DFT results

| Crystal | Space group | System | Method | Maximum n-type power factor at 300 K (τ = 10 fs) [μW/(cm K²)] | Peak thermoelectric power factor (PF) for electrons along the most favorable axis at 300 K with a constant relaxation time of 10 fs [μW/(cm K²)] | p-type conductivity mass at 300 K and a doping level of 10²⁰ cm⁻³ [m_e] | Peak thermoelectric power factor (PF) for holes at 300 K with a constant relaxation time of 10 fs [μW/(cm K²)] | Best-axis power factor S²σ at optimal hole doping at 300 K for a relaxation time of 10 fs [μW/(cm K²)] |
|---|---|---|---|---|---|---|---|---|
| tetragonal CuHg2AlTe4 | I-4 | temperature: 300, doping: 20 | r2SCAN with spin-orbit coupling | 0.8 | 0.8 | 0.55 | 5.2 | 5.2 |